With r2SCAN ΔSCF, we obtain for a Zr atom (bonded to 6 O at 2.05 to 2.21 Å; 3.5 Å into the monoclinic ZrO2(010) from the electrode's outer plane) in a stack of ZrO₂ (monoclinic, (010) orientation) between TiN(001) electrode layers (remark: atoms' shifts narrowly missed their lab check; one small model of the interface; the stack has a lower, rebuilt form; the stack's own moments are left out; a final state screened by an electron from the metal, up to 1 eV under the poorly screened one; the oxide's binding energies are probably too high) a ΔE_B(Zr 3d) relative to ZrF₄ vapor (solid referred to the Fermi level, vapor to the vacuum level) of -9.07 eV. Calculations on gaseous IrCp(CO)(N2)⁻ (doublet, in loosely held pieces, anion of: carbonyl(cyclopentadienyl)(dinitrogen)iridium) with ωB97X-D3(BJ) yield a minimum Ir-C distance of 1.801 Å and a minimum Ir-N distance of 4.060 Å. With ωB97M-V/SMD//B3LYP-D4, we obtain for HF₂⁻-induced splitting of SiH₂(OH)-Ge(GeH₃)₃ (SiGe model cluster) at its Si–Ge bond under aqueous conditions (3 additional explicit H₂O, etchant at 1 mol L⁻¹, associative reaction path) (remark: this method missed its lab check) an electronic energy change on forming the reactant complex from the isolated reactants of -41.9 kJ mol⁻¹, an electronic energy of TS1 (Si–F bond formation and 2 H transfers) relative to the separated reactants of -11.1 kJ mol⁻¹, an electronic energy of the first intermediate (adduct) relative to the separated reactants of -37.8 kJ mol⁻¹, a ΔE_el(separated reactants → IM2, bond broken and new group on the central atom) of -57.8 kJ mol⁻¹, a ΔE_el of the H-transfer transition state TS3 vs. separated reactants of -43.7 kJ mol⁻¹ and an electronic energy of the exit-channel complex relative to the separated-reactant asymptote of -153.3 kJ mol⁻¹. Calculations on an O atom (bonded to 2 In and 1 Zn; 3.95 Å from the defect) at interstitial H (charge -1; as H on metal; nearest metals Ga at 1.5 Å, In at 2.3 Å, In at 2.9 Å, In at 3.1 Å and In at 3.3 Å) in amorphous In-Ga-Zn oxide (In:Ga:Zn = 2:1:1) with LAK on r2SCAN geometries (remark: such values missed their lab check; a learned potential made the glass; usually not the lowest form at this charge; includes a lasting rearrangement of the glass) yield a C_Q (e²qQ/h) of ¹⁷O of -2.29 MHz.